With vdW-DF-C09, we obtain for a (100) thin film of BaZn₂InSn (thickness: approx. 9 Å, indexing: ordered cell) an electron work function of 3.23 eV.
With DFT-PBEsol, we obtain for the (100) monoclinic Au₉Sn surface (space group C2/m, monoclinic) (4.7 Å thick) an electron work function of 5.44 eV.
With r2SCAN+rVV10+SOC, we obtain for the (001) orthorhombic CaLa₂Pd surface (space group Pnma, orthorhombic) (9.6 Å thick) an electron work function of 3.11 eV.
Calculations on the (110) monoclinic La₆Co₂N surface (space group C2/m, monoclinic) (14.9 Å thick) with DFT-PBEsol yield an electron work function of 2.58 eV.
With rVV10, we obtain for a two-dimensional structure of rhombohedral CrMn₃Te₈ (space group R-3m, rhombohedral) (1 monolayer) an electron work function of 4.90 eV.
With DFT-PBEsol, we obtain for the (110) tetragonal Ti₅WMn₄ surface (space group P4/mmm, tetragonal) (6.3 Å thick) an electron work function of 4.66 eV.
Calculations on the (001) orthorhombic PdAg₂ surface (space group Pnma, orthorhombic) (4.5 Å thick) with DFT-HSE06 yield an electron work function of 4.58 eV.
With PBEsol+D3, we obtain for a (010) thin film of Al₂BAs₃ (around 11 Å in thickness, indices relative to the ordered structure's axes, outermost As exchanged for Sb) an electron work function of 3.90 eV.
With DFT-r2SCAN, we obtain for the (110) surface of Nb5Cr4Fe (space group P4/mmm) (6.5 Å film) an electron work function of 4.49 eV.
Calculations on the (10-10) hexagonal YCuIn surface (space group P-62m, hexagonal) (12.9 Å thick) with HISS yield an electron work function of 3.37 eV.
Calculations on a neutral vacancy on the bromine sublattice (V(Br)) in a sheet of ZnBr₂ (calculated in a cell of 36 atoms) with DFT (LDA) (remark: doubtful) yield an electron work function of 3.80 eV.
With HISS, we obtain for the (001) surface of RuIr (space group Pmma) (14.1 Å film) an electron work function of 5.33 eV.
With DFT-PBEsol, we obtain for the (001) surface of FeZn2 (space group I41/amd) (5.4 Å film) an electron work function of 4.53 eV.
Calculations on the (10-10) trigonal Y₃PTe₂ surface (space group P-3m1, trigonal) (7.1 Å thick) with AM05 yield an electron work function of 2.94 eV.
Calculations on the (010) surface of LaFe2C2 (space group Fddd) (6.4 Å film) with DFT-r2SCAN yield an electron work function of 3.18 eV.
Calculations on an antimony-for-selenium substitution (Sb(Se)) (next to 3 Ta) in a sheet of TaMoSe₄ (1/24 substitution) with DFT-HSE06 yield an electron work function of 5.41 eV.
Calculations on the (10-10) surface of TaCrAlC (space group P63mc) (12.9 Å film) with AM05 (remark: doubtful) yield an electron work function of 3.77 eV.
Calculations on the (001) surface of Mg3WN3 (space group Cmcm) (8.9 Å film) with r2SCAN+D3(BJ)-ATM+SOC yield an electron work function of 3.26 eV.
Calculations on the (10-11) surface of La2AuAl6Ge4 (space group R-3m) (11.0 Å film) with DFT-r2SCAN yield an electron work function of 3.45 eV.
Calculations on the (100) tetragonal IrPtNi₂Al₄ surface (space group I4mm, tetragonal) (10.1 Å thick) with DFT-PBEsol yield an electron work function of 4.91 eV.
Calculations on the (11-20) surface of Zr2TaSiC4 (space group P3m1) (5.1 Å film) with DFT-HSE06 yield an electron work function of 3.45 eV.
Calculations on the (10-10) hexagonal ScPtSn surface (space group P6₃mc, hexagonal) (7.8 Å thick) with HSE12 yield an electron work function of 4.77 eV.
Calculations on the (001) MnP-type FeAs surface (space group Pnma, orthorhombic) (11.8 Å thick) with HSEsol (remark: not the ground state; doubtful) yield an electron work function of 5.05 eV.
Calculations on the (100) tetragonal Sc₄AsTe₃ surface (space group I4/mmm, tetragonal) (11.4 Å thick) with HSEsol yield an electron work function of 3.30 eV.